Simulation summary

formula, symmetry, case, functional, remark, result
tetragonal Ag3Te, No. 139, "(100) facet, d_slab = 10.7 Å", EV93, -, calculated band-gap energy 0.00 eV
rhombohedral Sr2SeBr2, No. 166, -, HSE06+D3, -, a 4.486 Å; unit cell dimension c 29.88 Å; D_calc 3.961 g/cm^3; average nearest-neighbour interatomic distance 3.058 Å; average spacing between neighboring layers 9.959 Å
hexagonal Ba2AgAuSb2, No. 187, -, AM05, -, average DOS within approximately ±0.4 eV of the Fermi level 0.117 states/eV per atom
tetragonal FePt2Ni9, No. 123, -, r2SCAN, -, a 3.594 Å; unit cell dimension c 10.73 Å
rhombohedral CaGe2P2, No. 166, "nanosheet, 1-layer", r2SCAN+rVV10, -, ionisation energy 4.96 eV
orthorhombic Co3NiIn12, No. 38, -, r2SCAN, "doubtful: the average over energy may be far from the value at the Fermi level itself, and can even change the other way", average DOS within approximately ±0.4 eV of the Fermi level 0.433 states/eV per atom
rhombohedral Bi2Sb2Te3, No. 166, "(11-20) facet, d_slab = 4.4 Å", PET-OMat-S+D3(BJ) (machine-learned potential), -, specific surface energy 0.46 J/m2
ZrOsAs, P31m, "neutral As vacancy (next to 3 Os and 6 Zr), 27-atom cell", MS-PBEl, -, average DOS within approximately ±0.4 eV of the Fermi level 0.411 states/eV per atom
tetragonal Nb3In, No. 123, "Hg replacing In, 1 of 8 replaced", HSE06, -, average DOS within approximately ±0.4 eV of the Fermi level 0.461 states/eV per atom
rhombohedral In4AlN3P2, No. 160, "(11-20) facet, d_slab = 5.5 Å", HSE06, -, calculated band-gap energy 1.21 eV
cubic PtAg3, No. 221, -, PET-MAD-S 1.6 (machine-learned potential), -, average volume per atom 16.7 Å³ per atom
hexagonal BaNi2Al9, No. 191, "Sn replacing Al (2-fold site), 1 of 18 replaced", LDA, -, average DOS within approximately ±0.4 eV of the Fermi level 0.387 states/eV per atom
tetragonal Ti6CON, No. 102, -, HSE06, doubtful: the cell and its end members may not have kept one structure, alloy formation enthalpy from the P42/mnm parent compounds Ti6C2N and Ti6O2N -27.47 meV per atom
trigonal Rb2NaIrCl6, No. 164, -, PBEsol, -, harmonic average of the effective mass of holes over crystal directions 2.832 m₀; Hill shear modulus 6.41 GPa; Young's modulus (Voigt–Reuss–Hill average) 15.89 GPa; elastic modulus C11 24.64 GPa; elastic modulus C12 7.10 GPa
iron monosilicide, -, "(110) thin film, ~14 Å thick, outermost Fe replaced by Mn", r2SCAN, -, calculated band-gap energy 0.00 eV
tetragonal Hf2IrSi2, No. 127, "(100) facet, d_slab = 12.4 Å", LDA, doubtful: it includes the strain energy of another functional's geometry, specific surface energy 2.43 J/m2